compound  symmetry  system  functional  remark  result  lab value
fcc ruthenium metal  -  (001) face, film thickness 3.8 Å  DFT (PBEsol)  -  theoretical E_gap 0.0 eV  bulk Ru (phase not stated): band gap 0 eV (a metal, no gap)
Sn2Si9Ge  Fmm2  -  vdW-DF2  doubtful: it includes the strain energy of another functional's geometry  E_form 0.3 eV atom⁻¹  -
KLiTa2O6  R3  neutral antisite lithium on the tantalum sublattice (site 1 of 2), cell size N_atoms = 30  DFT (PBE)  doubtful: the moment doesn't fit the electron count, so bands are partly filled on this k-mesh  total spin moment ms of the cell 2.901 μ_B; largest local spin magnetic moment μ_spin 1.005 μ_B  -
MgZn5O6  P31m  (10-10) surface, 14.6 Å film  HSE06@PBE  -  theoretical E_gap 3.2 eV  -